CrNi6Ir (I4/mmm) by DFT-r2SCAN → absorption cross section per unit volume of a small sphere in water from 400 to 700 nm 10 μm²/μm³, absorption cross section per unit volume of a small sphere in water from 700 to 1350 nm 3.0 μm²/μm³
TiNbO4 (C2/m) by r2SCAN+U → second-order elastic constant C46 6.4 GPa
NpAm6O12 (R-3) by DFT-r2SCAN → closest Np–O contact distance 2.11 Å, closest Am–O contact distance 2.26 Å
K3Sc2InO6 (C2/m) by DFT-r2SCAN → avg. Bader vol. (K) 16.9 Å³, avg. Bader vol. (Sc) 8.6 Å³, avg. Bader vol. (In) 12.2 Å³, avg. Bader vol. (O) 14.5 Å³